Calculated properties

formula & space group & method & result \\
\hline
Cr2FeNi & Cmm2 & r2SCAN meta-GGA & mean Bader effective charge QB of Cr 0.18 e; mean Bader effective charge QB of Fe 0.04 e; mean Bader effective charge QB of Ni -0.41 e \\
orthorhombic IrSc₃ & #63 & r2SCAN meta-GGA & mean Bader effective charge QB of Sc 1.07 e \\
rhombohedral VCe₃Tl₃Se₈ & #166 & r²SCAN+rVV10 & mean Bader effective charge QB of Tl 0.58 e; mean Bader effective charge QB of Ce 1.81 e; mean Bader effective charge QB of V 1.46 e; mean Bader effective charge QB of Se -1.08 e \\
trigonal ULi₂Br₆ & #163 & r²SCAN+rVV10 & mean Bader effective charge QB of Li 0.91 e; mean Bader effective charge QB of U 2.22 e; mean Bader effective charge QB of Br -0.67 e \\
monoclinic SnCoSc₄ & #15 & r2SCAN meta-GGA & mean Bader effective charge QB of Sc 1.25 e; mean Bader effective charge QB of Co -2.58 e; mean Bader effective charge QB of Sn -2.44 e \\
trigonal RuHgRbBr₆ & #149 & r²SCAN+rVV10 & mean Bader effective charge QB of Rb 0.86 e; mean Bader effective charge QB of Hg 0.75 e; mean Bader effective charge QB of Ru 0.98 e; mean Bader effective charge QB of Br -0.43 e \\
triclinic C₁₅H₁₀N₄ & #2 & r²SCAN+rVV10 & mean Bader effective charge QB of H 0.05 e \\
YFe2Al9 & I41/amd & r2SCAN meta-GGA & mean Bader effective charge QB of Fe -4.52 e; mean Bader effective charge QB of Al 0.83 e \\
C20H14N2 & P-1 & r²SCAN+rVV10 & mean Bader effective charge QB of H 0.08 e \\
monoclinic U₃Ag₂S₈ & #12 & r²SCAN+rVV10 & mean Bader effective charge QB of Ag 0.52 e; mean Bader effective charge QB of U 2.14 e; mean Bader effective charge QB of S -0.93 e \\
tetragonal Ni₁₂Co₃V & #123 & r2SCAN meta-GGA & mean Bader effective charge QB of V 1.16 e; mean Bader effective charge QB of Co 0.25 e; mean Bader effective charge QB of Ni -0.16 e \\
tetragonal PtZr₂Hf & #123 & r2SCAN meta-GGA & mean Bader effective charge QB of Hf 0.00 e \\
rhombohedral UY₃Tl₃Se₈ & #166 & r²SCAN+rVV10 & mean Bader effective charge QB of Tl 0.59 e; mean Bader effective charge QB of Y 1.95 e; mean Bader effective charge QB of U 1.98 e; mean Bader effective charge QB of Se -1.20 e \\
tetragonal MnEuSrO₄ & #107 & r²SCAN+U & mean Bader effective charge QB of Sr 1.58 e; mean Bader effective charge QB of Eu 1.85 e; mean Bader effective charge QB of Mn 1.88 e; mean Bader effective charge QB of O -1.33 e \\
rhombohedral Np₃UTl₃S₈ & #166 & r²SCAN+rVV10 & mean Bader effective charge QB of Tl 0.61 e; mean Bader effective charge QB of U 2.05 e; mean Bader effective charge QB of Np 1.88 e; mean Bader effective charge QB of S -1.19 e \\
orthorhombic PdSrBa₅ & #71 & r2SCAN meta-GGA & mean Bader effective charge QB of Ba 0.49 e; mean Bader effective charge QB of Sr -0.63 e; mean Bader effective charge QB of Pd -1.84 e \\
orthorhombic CoCeKSe₃ & #63 & r²SCAN+rVV10 & mean Bader effective charge QB of K 0.82 e; mean Bader effective charge QB of Ce 1.80 e; mean Bader effective charge QB of Co 0.65 e; mean Bader effective charge QB of Se -1.09 e \\
tetragonal NbCs₂At₂Br₄ & #139 & r²SCAN+rVV10 & mean Bader effective charge QB of Cs 0.84 e; mean Bader effective charge QB of Nb 1.82 e; mean Bader effective charge QB of At -0.48 e; mean Bader effective charge QB of Br -0.63 e \\
Ca2FeMoO6 & P21/c & r²SCAN+U & mean Bader effective charge QB of Ca 1.61 e; mean Bader effective charge QB of Fe 1.91 e; mean Bader effective charge QB of Mo 2.65 e; mean Bader effective charge QB of O -1.30 e \\
rhombohedral HfCe₃K₄S₈ & #166 & r²SCAN+rVV10 & mean Bader effective charge QB of K 0.80 e; mean Bader effective charge QB of Ce 1.81 e; mean Bader effective charge QB of Hf 2.18 e; mean Bader effective charge QB of S -1.35 e \\
cubic RuRbCs₂Cl₆ & #225 & r²SCAN+rVV10 & mean Bader effective charge QB of Cs 0.89 e; mean Bader effective charge QB of Rb 0.85 e; mean Bader effective charge QB of Ru 1.24 e; mean Bader effective charge QB of Cl -0.64 e \\